Calculated properties

According to DFT (r2SCAN), Ca$_2$MgZn$_4$Al$_3$ (P$\bar{4}$m2, no. 115) has an electronic density of states near the Fermi level (within about 0.4 eV) of 0.406 states/eV per atom.
At the DFT-PBEsol level, MgAgPdZn (Pmmm, no. 47) shows an electronic density of states near the Fermi level (within about 0.4 eV) of 0.348 states/eV per atom.
At the DFT (r2SCAN) level, Mn substituting for Pt in Pt2CuAl (P4/mmm) (1 in 16) shows an electronic density of states near the Fermi level (within about 0.4 eV) of 0.238 states/eV per atom, a spin polarization near the Fermi level of -17.62 %, a total spin moment per cell of 4.253 Bohr magnetons and a highest spin magnetic moment among all atomic sites of 3.986 Bohr magnetons.
At the r2SCAN+SOC level, LaPt2B (P3212) shows an electronic density of states near the Fermi level (within about 0.4 eV) of 0.293 states/eV per atom.
According to MS-B86bl, a neutral hafnium vacancy (V$_{\mathrm{Hf}}$) (site 1 of 3) in Hf$_3$Zr$_3$CN$_5$ (P3m1, no. 156) (36-atom cell) has an electronic density of states near the Fermi level (within about 0.4 eV) of 0.241 states/eV per atom.
At the hybrid DFT (HSE06) level, an aluminum-on-platinum substitution (Al$_{\mathrm{Pt}}$) (site 3 of 3) in La$_4$Pt$_3$Cu (Pmm2, no. 25) (1 in 12) shows an electronic density of states near the Fermi level (within about 0.4 eV) of 0.663 states/eV per atom.
According to DFT-PBEsol, a neutral Cu interstitial in La6TaO12 (R-3) (38-atom cell) has an electronic density of states near the Fermi level (within about 0.4 eV) of 0.036 states/eV per atom, a spin polarization near the Fermi level of -2.74 %, a total spin moment per cell of 1 Bohr magnetons and a highest spin magnetic moment among all atomic sites of 0.468 Bohr magnetons.
At the hybrid DFT (HSE06) level, a neutral Ti-on-Ir antisite in TiIrO4 (Pmn21) (48-atom cell) shows an electronic density of states near the Fermi level (within about 0.4 eV) of 0.176 states/eV per atom.